DFT results

Within r²SCAN+rVV10, hexafluoroacetylacetone (enol) adsorbed on bare Ru(0001) (coverage 0.99 per nm², intact) is found to have a shortest bond from adsorbate O to surface Ru of 2.05 Å, a shortest bond from adsorbate C to surface Ru of 2.11 Å, a largest change in C-O bond length on adsorption of 0.155 Å, a largest change in C-C bond length on adsorption of 0.078 Å and a largest change in C-F bond length on adsorption of 0.034 Å.